gas-phase dissociative electron attachment e⁻ + MgCp(SH) → MgCp + SH⁻ by PBE0-D3(BJ)//ωB97X-D3(BJ) (remark: not checked against measurements) -> 0 K thermochemical threshold energy 1.35 eV
ferroelectric Pca2_1 ZrO2(001) film sandwiched between N-terminated TaN(111) electrodes under short-circuit conditions, 8-cation-layer film, NaCl-type TaN coherently strained to it, single domain, atomically abrupt interfaces, cubic fluorite as the polarization reference by r2SCAN+rVV10 (remark: not checked against measurements) -> lower principal epitaxial strain of the electrode on the film (tensile positive) -2.2 %, higher principal misfit strain in the electrode fitted to the film (+ tensile, − compressive) -1.9 %
hydrogenated amorphous silicon carbonitride (SiCN:H) with 39% H (modelled as Si36N22C28H54), reaction Si-N + H2 → Si-H + H-N of one molecule with one Si-N bond, at one 1.75 Å bond picked for a low transition state, with the attacked Si bonded to 2 N and 2 C, and the leaving N to 1 H and 2 Si at angles of 108° and 115° to the bond by PBE0-D3(BJ) on r2SCAN+rVV10 geometries (remark: the same calculation in r2SCAN+rVV10 missed its lab check on reaction energies; the glass is a bond-switching model; the attacked bond doesn't fully break) -> net reaction energy E_rxn (reference: molecule in vacuum and empty glass matrix, negative values favorable) 0.65 eV
polar orthorhombic (Pca21) HfO2 with Yb on 12.5% of the cation sites and compensating vacancies on 3.12% of the O sites, stress-free, one quasi-random Hf28Yb4O62 cell, uniform polarization reversal with oxygen crossing the cation planes, through Pbcm by r2SCAN (remark: the same calculation in r2SCAN+rVV10 missed its lab check; real films switch at far lower fields) -> E_c (intrinsic, max. path slope, forward) 25.2 MV/cm, intrinsic coercive field for backward switching, from the steepest slope of the energy path 31.3 MV/cm